Calculated properties

compound  symmetry  case  functional  remark  result
CdZnTe2  Cm  Zn vacancy, site 2a at 0.49 0 0.49, in the growth that favours it most  r2SCAN+rVV10 with HSE06 band edges  -  ΔH<sub>f</sub> (E<sub>F</sub> = E<sub>VBM</sub> + E<sub>g</sub>/2) 0.55 eV
Hf<sub>5</sub>S<sub>8</sub>  No. 12  (001) surface, terminated by 2 S, with 3 Hf beneath and, on the other side, terminated by 2 S, with 2 Hf beneath  r²SCAN  -  mean E<sub>surf</sub> 0.85 J/m²; directionally averaged mean tensile surface stress f 0.7 N/m
Si2BP  I-42d  (101) surface, ending in Si over P, from the bulk band edges  r²SCAN  -  electron affinity (EA) 4.32 eV
CaSb<sub>2</sub>F<sub>8</sub>  No. 12  (20-1) surface, F-terminated, with F beneath  r2SCAN+rVV10  -  depth of empty surface states below the conduction band minimum 0.10 eV; azimuthally averaged tensile surface stress 0.9 N/m
Cd1 Nd1 Ni4  F4̄3m, cubic  (111) surface, terminated by half a layer of Cd over 3 Ni  r²SCAN  -  workfunction 4.16 eV
4H-silicon carbide  -  complex of N substituting for C and Mg substituting for Si  HSE06  -  binding energy E<sub>b</sub> for Fermi level at the valence band maximum (positive if bound) 0.86 eV; binding energy E<sub>b</sub> for Fermi level in the middle of the gap (positive if bound) 2.04 eV; binding energy E<sub>b</sub> for Fermi level at the conduction band minimum (positive if bound) 2.04 eV; binding energy E<sub>b</sub> for neutral defects (positive if bound) 4.03 eV
Ba<sub>2</sub>AgF<sub>8</sub>  No. 71  (112) surface, F-terminated, with Ba beneath  r²SCAN  -  site-projected magnetic moment of the outermost F atoms 0.04 μ_B
Be2C  Fm-3m  C vacancy  r2SCAN with HSE06 band edges  further charges may be stable  E<sub>ZPL</sub> (hole capture, initial charge +1) 1.57 eV; reorganization energy for hole capture by the q = +1 defect 0.43 eV; average phonon energy for hole capture in charge state +1 90 meV; lower-bound estimate of the Huang–Rhys parameter S for hole trapping in charge state +1 4.8; classical barrier ΔE<sub>b</sub> for non-radiative hole capture in the +1 charge state 0.75 eV; E<sub>em</sub> (radiative h⁺ capture, initial charge +1) 1.14 eV